First-principles data

a FeSi-type AuBe(001) slab (d$_{slab}$ = 9.3 Å) was studied in r2SCAN+D3(BJ)-ATM, where its γ$_{surf}$ equals 1.37 J/m^2. Within PET-MAD-S 1.6 (machine-learned potential), the (111) surface of Au (space group Im-3m) (7.5 Å film) is found to have a γ$_{surf}$ of 1.04 J/m^2. In the lab, Au (Fm-3m) shows a mean surface energy of 1.4 J/m² (solid-vapor). A (11$\bar{2}$0) slab of tantalum niobium nitride TaNb$_3$N$_4$ (space group No. 187) (d$_{slab}$ = 7.4 Å) was studied in DFT (PBE), where its γ$_{surf}$ equals 2.52 J/m^2. A (100) slab of gallium aluminum arsenide GaAl$_4$As$_5$ (space group No. 82) (d$_{slab}$ = 18.0 Å) was studied in DFT-LDA (remark: doubtful: it includes the strain energy of another functional's geometry), where its γ$_{surf}$ equals 1.39 J/m^2. The (110) surface of W3Ge2Si4 (space group C2/m) (7.6 Å film) was studied in DFT (PBEsol) (remark: doubtful: it includes the strain energy of another functional's geometry), where its γ$_{surf}$ equals 2.43 J/m^2. Within DFT (PBEsol), a (110) slab of scandium aluminum nitride ScAlN$_2$ (space group No. 123) (d$_{slab}$ = 17.2 Å) is found to have a γ$_{surf}$ of 1.14 J/m^2. Within DFT (PBE), the (100) surface of Ca6AuMg (space group C2/m) (17.7 Å film) is found to have a γ$_{surf}$ of 0.44 J/m^2. Within optB86b-vdW, a TiNbCN(11$\bar{2}$0) slab (space group No. 160) (d$_{slab}$ = 9.3 Å) (remark: doubtful: it includes the strain energy of another functional's geometry) is found to have a γ$_{surf}$ of 3.17 J/m^2. The (11-20) surface of SrAlSnH (space group P3m1) (8.9 Å film) was studied in DFT (PBEsol), where its γ$_{surf}$ equals 0.83 J/m^2. A (11$\bar{2}$0) slab of magnesium cadmium sulfide MgCdS$_2$ (space group No. 156) (d$_{slab}$ = 8.2 Å) was studied in r2SCAN meta-GGA (remark: doubtful: it includes the strain energy of another functional's geometry), where its γ$_{surf}$ equals 0.51 J/m^2. a delta-hafnium(III) nitride(001) slab (d$_{slab}$ = 13.5 Å) was studied in DFT (PBEsol), where its γ$_{surf}$ equals 1.68 J/m^2. Within DFT (PBEsol), a (110) slab of TiTaRu$_2$ intermetallic (space group No. 225) (d$_{slab}$ = 4.4 Å) is found to have a γ$_{surf}$ of 2.43 J/m^2. Within DFT (PBE), a hexagonal gadolinium(III) oxide(0001) slab (space group No. 164) (d$_{slab}$ = 5.8 Å) (remark: doubtful: it includes the strain energy of another functional's geometry) is found to have a γ$_{surf}$ of 0.64 J/m^2. a Cd$_2$STe(11$\bar{2}$0) slab (space group No. 156) (d$_{slab}$ = 4.3 Å) was studied in r2SCAN meta-GGA (remark: doubtful: it includes the strain energy of another functional's geometry), where its γ$_{surf}$ equals 0.23 J/m^2. The (001) surface of WGeSi (space group Cmcm) (11.5 Å film) was studied in r2SCAN meta-GGA (remark: doubtful: it includes the strain energy of another functional's geometry), where its γ$_{surf}$ equals 2.09 J/m^2. Within DFT (PBEsol), a (001) slab of tungsten molybdenum silicide W$_2$MoSi$_6$ (space group No. 21) (d$_{slab}$ = 19.9 Å) (remark: doubtful: it includes the strain energy of another functional's geometry) is found to have a γ$_{surf}$ of 2.23 J/m^2. Within PBE+D3(BJ), an Al$_3$PAsSb(010) slab (space group No. 44) (d$_{slab}$ = 6.2 Å) (remark: doubtful: it includes the strain energy of another functional's geometry) is found to have a γ$_{surf}$ of 0.95 J/m^2. Within DFT (PBEsol), a nickel disilicide(0001) slab (space group No. 164) (d$_{slab}$ = 15.9 Å) is found to have a γ$_{surf}$ of 1.75 J/m^2. Within WC, the (101) surface of PtS (space group P42/mmc) (12.1 Å film) (remark: doubtful: it includes the strain energy of another functional's geometry) is found to have a γ$_{surf}$ of 0.90 J/m^2. A (001) slab of Au$_6$Ag intermetallic (space group No. 12) (d$_{slab}$ = 12.7 Å) was studied in DFT (PBEsol), where its γ$_{surf}$ equals 1.23 J/m^2. Within DFT-LDA, a t-zirconium oxide(100) slab (d$_{slab}$ = 7.2 Å) (remark: doubtful: it includes the strain energy of another functional's geometry) is found to have a γ$_{surf}$ of 1.63 J/m^2. Experiment gives ZrO2 (tetragonal, P42/nmc) a mean surface energy of 0.9 J/m² (nanostructure, surface enthalpy, nanocrystalline samples, area from XRD crystallite size, oxide melt solution calorimetry). Within DFT (PBE), the (100) surface of Al5P3As2 (space group Imm2) (3.9 Å film) (remark: doubtful: it includes the strain energy of another functional's geometry) is found to have a γ$_{surf}$ of 0.65 J/m^2. The (010) surface of FeAsS (space group P21/c) (14.0 Å film) was studied in DFT (PBEsol) (remark: doubtful), where its γ$_{surf}$ equals 1.49 J/m^2. a 1T-nickel ditelluride(10$\bar{1}$0) slab (space group No. 164) (d$_{slab}$ = 6.7 Å) was studied in DFT (PBEsol), where its γ$_{surf}$ equals 0.53 J/m^2. A (001) slab of stishovite (silicon(IV) oxide) (d$_{slab}$ = 12.1 Å) was studied in DFT-LDA (remark: doubtful: it includes the strain energy of another functional's geometry), where its γ$_{surf}$ equals 3.16 J/m^2. Measurements on SiO2 (amorphous) find a mean surface energy of 0.27 J/m² (surface enthalpy). Within DFT-LDA, a rocksalt tin(II) selenide(110) slab (d$_{slab}$ = 6.3 Å) is found to have a γ$_{surf}$ of 0.64 J/m^2. The (11-20) surface of TaWC (space group P3m1) (6.1 Å film) was studied in PET-OMAD-S (machine-learned potential), where its γ$_{surf}$ equals 3.61 J/m^2. a MoGeSi(110) slab (space group No. 107) (d$_{slab}$ = 4.6 Å) was studied in DFT (PBE), where its γ$_{surf}$ equals 1.82 J/m^2. A (001) slab of barium molybdenum sulfide BaMoS$_4$ (space group No. 88) (d$_{slab}$ = 12.2 Å) was studied in r2SCAN meta-GGA, where its γ$_{surf}$ equals 0.19 J/m^2. Within DFT (PBE), the (001) surface of Nb2MnSi6 (space group C222) (6.5 Å film) is found to have a γ$_{surf}$ of 1.95 J/m^2. A (11$\bar{2}$0) slab of magnesium aluminum antimonide Mg$_4$AlSb (space group No. 166) (d$_{slab}$ = 4.7 Å) was studied in DFT-LDA (remark: doubtful: it includes the strain energy of another functional's geometry), where its γ$_{surf}$ equals 0.64 J/m^2. The (0001) surface of CaSnO3 (space group R-3) (10.2 Å film) was studied in rigid-ion Morse (force field), where its γ$_{surf}$ equals 1.00 J/m^2.